With r2SCAN+rVV10, we obtain for a neutral Ag vacancy in Ag₂InNiF₈ (No. 10) (24-atom cell, chemical potentials of the pure elements) (remark: doubtful: it includes the strain energy of another functional's geometry) an E_form of 2.15 eV. Calculations on Mg₃IrO₆ (No. 148) with SCAN+rVV10 (remark: not the ground state) yield a maximum site-projected spin moment of 1.663 μB. With r2SCAN, we obtain for a (101̄1)-oriented YFe₆Si₆ surface (No. 191) (3.7 Å thick film) a net spin moment of 1.20 μB/atom. Calculations on a sheet of WMo2O8 (P-3m1) (2 layers) with rev-vdW-DF2 yield an energy of cleavage of 0.45 J m-2. With r2SCAN, we obtain for Ga on the Al site (site 2 of 3) in InAl₃N₂P₂ (No. 156) (1 of 12 replaced) a lattice constant a of 3.524 angstrom, a lattice parameter c of 12.05 angstrom, an avg. dopant–NN distance (3 neighbors) of 2.181 angstrom and a relative change in volume per atom of 0.438 %. Calculations on a neutral Nb vacancy in WNbS₄ (No. 187) (24-atom cell, chemical potentials of the pure elements) with rev-vdW-DF2 yield an E_form of 5.55 eV. With r2SCAN, we obtain for a neutral Co-on-Ni antisite in CuCoNiS₄ (No. 74) (28-atom cell, chemical potentials of the pure elements) an E_form of -0.30 eV. As measured, Bi2Te3 (R-3m) has an electron affinity of 5.2 eV. With rVV10, we obtain for a sheet of Bi2Te3 (R3m) (2 layers) (remark: doubtful) a conduction band minimum below the vacuum level of 4.79 eV. With r2SCAN, we obtain for Ru on the Mg site in akimotoite (magnesium metasilicate) (No. 148) (1 of 14 replaced) a substitutional energy of 6.14 eV. With r2SCAN, we obtain for a neutral Ca vacancy in Ca₂Rh₃Zn (No. 166) (supercell size: 24 atoms) a mean outward relaxation of the nearest neighbours around the defect of -0.039 angstrom and a largest displacement of a host atom of 0.610 angstrom. With HISS, we obtain for a (010)-oriented Pb₃CdSSe₃ surface (No. 8) (4.2 Å thick film) an ionization potential of 5.61 eV. With HSE06, we obtain for a neutral In-on-Pt antisite in Pt₃In₈Ga (No. 221) (supercell size: 24 atoms) a DOS within ~0.4 eV of EF of 0.266 states/eV per atom. With PBEsol, we obtain for RbGeF2Cl (P21/m) a ΘD (elastic) of 138.0 K. Calculations on a (110) film of TiRuRhZn (about 9 Å thick, with Ir for the outermost Rh) with vdW-DF-cx yield a vacuum work function of 4.41 eV. Calculations on a (100)-oriented ZrTaSi surface (No. 129) (5.7 Å thick film) with r2SCAN+SOC yield a DOS within ~0.2 eV of EF of 1.006 states/eV per atom. With HSE06, we obtain for Al₈P₅Bi₃ (No. 6) an average distance d_avg from Bi to the 4 nearest atoms of 2.671 angstrom. With HSE06, we obtain for the (110) surface of Sc2TiZn3 (P4/mmm) (4.6 Å film) a calculated E_gap of 0.00 eV. Calculations on Sn substituting for In (site 2 of 2) in Y12In3Al (P4/mmm) (1 in 6) with HSE06 (remark: doubtful: it includes the strain energy of another functional's geometry) yield a substitutional energy of -0.47 eV. Calculations on a (100)-oriented Sr₅Se₄Te surface (No. 87) (5.0 Å thick film) with HSE06 yield a specific surface energy of 0.49 J m-2. With r2SCAN, we obtain for a (100)-oriented Sc₂MoSi₂ surface (No. 127) (6.7 Å thick film) a DOS within ~0.2 eV of EF of 0.933 states/eV per atom. With PBEsol, we obtain for a (001)-oriented CoAsTe surface (No. 198) (11.8 Å thick film) an ionization potential of 4.71 eV. With r2SCAN, we obtain for Zn on the Al site in Nb₃Al₂C (No. 213) (1 of 8 replaced) a substitutional energy of 0.34 eV. Calculations on a neutral Te vacancy (4-fold site) in NbCoTe₂ (No. 156) (36-atom cell, chemical potentials of the pure elements) with MACE-MPA-0 (machine-learned potential) (remark: doubtful: it includes the strain energy of another functional's geometry) yield an E_form of 2.32 eV. With LDA, we obtain for a (112̄0)-oriented GaAl₄P₂As₃ surface (No. 160) (4.0 Å thick film) a conduction band minimum below the vacuum level of 3.97 eV. Calculations on P on the N site (site 2 of 2) in Hf₄InN₃ (No. 194) (1 of 18 replaced) with r2SCAN yield a lattice constant a of 3.235 angstrom, a lattice parameter c of 25.42 angstrom, an avg. dopant–NN distance (6 neighbors) of 2.401 angstrom and a relative change in volume per atom of 1.884 %. With r2SCANh, we obtain for Ag₄Ga₄Se₇S (No. 1) (remark: doubtful: it includes the strain energy of another functional's geometry) an alloy formation enthalpy from the Pna21 parent compounds AgGaS₂ and AgGaSe₂ of 1.436 meV/atom. Calculations on a sheet of Te2Se with LDA (remark: doubtful) yield a conduction band minimum below the vacuum level of 5.28 eV. Calculations on a neutral Au vacancy (next to 8 Au, 2 Mg and 2 Zr) in MgZrAu6 (C2/m) (32-atom cell) with r2SCAN yield a DOS within ~0.4 eV of EF of 0.372 states/eV per atom. With PBEsol, we obtain for RbK₂V₃Cl₁₈ (No. 44) an average distance d_avg from Rb to the 12 nearest atoms of 3.450 angstrom. Calculations on Pb2Sn4TeSSe4 (Cmmm) with PET-MAD-S 1.6 (machine-learned potential) yield a formation enthalpy of -0.45 eV per atom. With SevenNet-l3i5 (machine-learned potential), we obtain for Pd₆NiAg₂Sn₃ (No. 12) an aggregate shear-wave velocity VS of 1.828 km/s and a ΘD (elastic) of 240.2 K. Calculations on vanadium on the Ga site in rhombohedral lanthanum gallate (1 of 8 replaced) with PBEsol yield a net μ_spin per cell of 2 μB and a maximum site-projected spin moment of 1.482 μB.